Simulation summary

Crystal & System & Method & Remark & Activation energy from the adsorbed state [eV] & Saddle-point energy relative to the reactant asymptote [eV] & Reverse barrier height measured from the adsorbed product state [eV] \\
\hline
(101)-oriented alpha-cristobalite SiO$_{2}$ with a silanol number of 4.9 OH/nm2 (all single silanols) & reaction O-SiH2(NHtBu)* + H2O2 → O-SiH(NHtBu)(OH)* + H2O (oxidant's insertion; following O-H* + SiH2(NHtBu)2 → O-SiH2(NHtBu)* + tBuNH2; the grafted Si is bonded to one O of the surface), calculated in a cell of 1.63 square nanometers & RPBE//r²SCAN+rVV10 & not checked against measurements & 1.18 & 0.87 & 5.55 \\